layered antiperovskite Br3Li7O2 (I4/mmm) / r2SCAN / electron eff. mass (ab plane) 0.47 m0 / effective electron mass in the c direction 0.51 m0
Si3Ti4V (I4/mcm) / r2SCAN / real relative permittivity (n² − k²) at 633 nm 6.0 / ε_2 at 633 nm 17
KMg6O24P7 (P2_1/m) / r2SCAN + SOC / hole-band spin splitting 0.00 meV / valence-band spin-splitting coefficient α 0.00 eV Å / spin-splitting energy ΔE (CB) 0.00 meV / spin-splitting coefficient α for conduction electrons 0.00 eV Å
Pd5AlI2 (I4/mmm) / r2SCAN+rVV10 / maximum ρλ over the transport axes 82.6 ×10⁻¹⁶ Ω m²
Sc4Zr (Cmmm) / r2SCAN / magnetic moment 0.00 Bohr magnetons per atom
ordered InSe0.75S0.25 (Pmn2_1) / r2SCAN+rVV10 / electron effective mass 0.44 m0
ordered SnSe0.25S0.75 (Pmn2_1), 119Sn Mössbauer spectrum / r2SCAN+rVV10 / average Mössbauer isomer shift (IS) referenced to CaSnO3 or SnO2 3.41 mm/s
Rb3TlPu2Se6 (C2/m) / r2SCAN+rVV10 / electron effective mass 12.00 m0
Cu3Ni (Pnma) / r2SCAN / perceptual lightness L* 85 / redness (a*) 0.00 / b* (CIELAB color) 4 / C* 4
Se4SiSr2 (Ama2) / r2SCAN+rVV10 / average Sr Bader charge 1.53 e / average Si Bader charge 2.22 e / average Se Bader charge -1.32 e
Ce5N6U (C2/m) / HSE06 / largest sphere-integrated U moment magnitude 0.92 μ_B / largest sphere-integrated Ce moment magnitude 0.91 μ_B
Ag2I4Ni (Fmm2) / r2SCAN+U+rVV10 / energy offset ΔE to the next same-spin valence band 0.15 eV
Bi2TeSeCl2 (P3m1) / r2SCAN+rVV10 / electron eff. mass (ab plane) 0.27 m0 / effective electron mass in the c direction 8.9 m0
P2PrRu2 (I4/mmm) / r2SCAN / interband imaginary permittivity ε″ at 0.5 eV 14 / interband imaginary permittivity ε″ at 0.75 eV 20 / interband imaginary permittivity ε″ at 1 eV 17 / interband imaginary permittivity ε″ at 1.25 eV 11 / interband imaginary permittivity ε″ at 1.5 eV 14 / interband imaginary permittivity ε″ at 2 eV 12
Ca2MgZn3Sn4 (P-4m2) / r2SCAN / average atomic basin volume of calcium from Bader analysis 16.3 Å^3 / average atomic basin volume of magnesium from Bader analysis 7.2 Å^3 / average atomic basin volume of zinc from Bader analysis 20.2 Å^3 / average atomic basin volume of tin from Bader analysis 35.1 Å^3
KO3RbSe (P-3m1) / r2SCAN / E_above_hull 0.0 meV/atom / atomisation energy per atom 3.72 eV/atom / density 3.51 g cm⁻³
AgAuSe4Sn2 (Fmm2) / r2SCAN+rVV10 / 400–700 nm absorption cross section per volume of a sphere in water in the small-particle limit 12 μm²/μm³ / 700–1350 nm absorption cross section per volume of a sphere in water in the small-particle limit 5.0 μm²/μm³
Fe4Ir5V4 (I4/m) / r2SCAN / magnetic polarization J 0.55 T / P(E_F) -22 %
CaPt2ScTi (I-4m2) / r2SCAN / G-modulus 29.5 GPa / elastic modulus (E) 81.1 GPa / transverse contraction ratio 0.37 / density 8.19 g cm⁻³ / bulk modulus of elasticity 106 GPa / universal anisotropy factor A_U 0.27
NbNi2V (P4/mmm) / r2SCAN / 400–700 nm absorption cross section per volume of a sphere in water in the small-particle limit 13 μm²/μm³ / 700–1350 nm absorption cross section per volume of a sphere in water in the small-particle limit 3.5 μm²/μm³
Ag2AlAu8 (C2/m) / r2SCAN / V/N 17.2 A^3/atom
CrB-type AlZr (Cmcm) / r2SCAN / V/N 19.6 A^3/atom
CuGe2La (Cmcm) / r2SCAN / density of electronic states at ε_F 0.27 per eV per atom
GaGe5MgMn6 (Cm) / r2SCAN / elastic stiffness C44 61.0 GPa / elastic stiffness C55 61.3 GPa / elastic stiffness C66 59.3 GPa / elastic stiffness C15 1.3 GPa / elastic stiffness C25 -0.1 GPa / elastic stiffness C35 -0.1 GPa
Sc2InSn (P4/mmm) / r2SCAN / density of electronic states at ε_F 0.59 per eV per atom
Mg3MnSe4 (Pmn2_1) / r2SCAN+rVV10 shifted to the HSE06 gap / direct absorption edge (α = 1 μm⁻¹) 3.47 eV / calculated blueshift of the absorption onset from the bandgap 0.05 eV / direct absorption edge (α = 10 μm⁻¹) 4.03 eV / direct absorption coefficient at 589 nm 0.00 per μm / limiting efficiency of a 0.5-micrometre-thick solar cell based on the direct absorption spectrum 1.4 %
CuIn2Mg (P4mm) / r2SCAN / 400–700 nm absorption cross section per volume of a sphere in water in the small-particle limit 6.1 μm²/μm³ / 700–1350 nm absorption cross section per volume of a sphere in water in the small-particle limit 1.3 μm²/μm³
ordered Na0.5Li0.5TlCl2 (Imma) / r2SCAN+rVV10 / formation energy -1.61 eV/atom
Cs2Cu3TiF12 (P21/c) / r2SCAN shifted to the HSE06 gap / n(589 nm) for E ⊥ bc 1.49 / refractive index n in the crystallographic c direction at λ = 589 nm 1.55 / refractive index at 589 nm for light polarized along b 1.55
BrC2Pu2 (C2/c) / r2SCAN / formation energy -0.86 eV/atom
Cd2CuF9Rb3 (C2/m) / r2SCAN / energy offset ΔE to the next same-spin valence band 0.63 eV
Au2Ca8Ni (C2/m) / r2SCAN / interband imaginary permittivity ε″ at 3 eV 2.6 / interband imaginary permittivity ε″ at 5 eV 3.2